Computed values

compound	space group	case	method	result
PdAu3Ag5Sn3	P3m1	Pt atom occupying a Pd lattice site, 1/4 substitution	MS0	density of states within about 0.4 eV of the Fermi level 0.333 states/eV per atom
Hf3RhCo2Al3	P31m	-	DFT-r2SCAN	density of states within about 0.4 eV of the Fermi level 0.625 states/eV per atom
Ta4VGe3	C2/c	neutral Ge vacancy (next to 2 Ge and 8 Ta), 32-atom cell	DFT-PBEsol	density of states within about 0.4 eV of the Fermi level 0.584 states/eV per atom
Pd3NiSe8	C2/m	-	HSE06+D3(BJ)	density of states within about 0.4 eV of the Fermi level 0.285 states/eV per atom
ScZnVO4	Imma	neutral Sc on the Zn site, calculated in a cell of 28 atoms	DFT-HSE06	density of states within about 0.4 eV of the Fermi level 0.059 states/eV per atom; spin polarisation near the Fermi level 99.94 %; net spin moment of the cell 9 μB; largest spin moment on one atom 1.933 μB
D022 VAl3	-	As atom occupying a vanadium lattice site, 1/9 substitution	DFT-PBEsol	density of states within about 0.4 eV of the Fermi level 0.375 states/eV per atom
YPt2Zn	P4/mmm	neutral Zn vacancy, calculated in a cell of 32 atoms	DFT-HSE06	density of states within about 0.4 eV of the Fermi level 0.186 states/eV per atom
Ba2RhPdGa	P4/nmm	-	HISS	density of states within about 0.4 eV of the Fermi level 0.338 states/eV per atom